First-principles data

At the MACE-MPA-0 (machine-learned potential) level, the Pt-In compound PtIn7 (Fm-3m, No. 225) shows an isotropic aggregate VP of 2.637 km/s, a vt (polycrystal) of 0.831 km/s and an elastic Debye temperature θD of 97.14 K. At the PBEsol level, B20 CoSi (P2_13, No. 198) shows an isotropic aggregate VP of 7.751 km/s, a vt (polycrystal) of 4.319 km/s and an elastic Debye temperature θD of 653.0 K. Experimentally, it has a Debye temperature of 510 K (calorimetric). At the r2SCAN level, zinc titanium hydride (ZnTiH6) (Fm-3m, No. 225) (remark: doubtful: the cell is unstable against strain in DFT) shows an isotropic aggregate VP of 6.290 km/s, a vt (polycrystal) of 3.287 km/s and an elastic Debye temperature θD of 489.6 K. At the PET-OMat-S (machine-learned potential) level, ordered V6CrSi0.5Ge0.5 (Fm-3, No. 202) shows an isotropic aggregate VP of 6.787 km/s, a vt (polycrystal) of 3.464 km/s and an elastic Debye temperature θD of 489.9 K. At the MACE-MPA-0 (machine-learned potential) level, Pb2FeMoO6 (Fm-3m) shows an isotropic aggregate VP of 5.315 km/s, a vt (polycrystal) of 2.637 km/s and an elastic Debye temperature θD of 373.2 K. At the r2SCAN level, the Mn-Co-Ni compound Mn4Co3Ni (P4/mmm, No. 123) shows an isotropic aggregate VP of 6.478 km/s, a vt (polycrystal) of 3.680 km/s and an elastic Debye temperature θD of 536.5 K. According to MACE-MPA-0 (machine-learned potential), calcium indium oxide (CaIn5O8) (F-43m, No. 216) has an isotropic aggregate VP of 5.229 km/s, a vt (polycrystal) of 2.539 km/s and an elastic Debye temperature θD of 345.8 K. According to PBEsol, vanadium iron arsenide (VFeAs2) (Pmc2_1, No. 26) has an isotropic aggregate VP of 6.076 km/s, a vt (polycrystal) of 3.441 km/s and an elastic Debye temperature θD of 474.1 K. At the PBEsol level, Si3Bi4 (P-43m, No. 215) shows an isotropic aggregate VP of 3.058 km/s, a vt (polycrystal) of 1.584 km/s and an elastic Debye temperature θD of 169.1 K. According to r2SCAN, the Re-Fe compound Re7Fe (Fm-3m, No. 225) (remark: doubtful) has an isotropic aggregate VP of 5.356 km/s, a vt (polycrystal) of 2.889 km/s and an elastic Debye temperature θD of 395.3 K. At the r2SCAN level, the Fe-Rh-Ni compound FeRhNi2 (P4/mmm, No. 123) shows an isotropic aggregate VP of 6.041 km/s, a vt (polycrystal) of 3.230 km/s and an elastic Debye temperature θD of 470.5 K. At the PBEsol level, rubidium iridium sulfide (Rb4IrS4) (C2/m, No. 12) (remark: not the ground state) shows an isotropic aggregate VP of 2.821 km/s, a vt (polycrystal) of 1.513 km/s and an elastic Debye temperature θD of 160.0 K.